{"formula": "rutile (TiO₂)", "case": "defect pair of an interstitial hydrogen atom and an interstitial hydrogen atom, charge +1, spin 1/2, about C1 symmetry, nucleus: Ti with 6 O at 1.87 to 2.03 Å, 2.87 Å from the atom with the most spin", "xc": "HSE06", "remark": "not checked against measurements; this charge is never the stable one", "quadrupole coupling eQVzz/h of ⁴⁷Ti [MHz]": 16.6, "field-gradient asymmetry η": 0.23}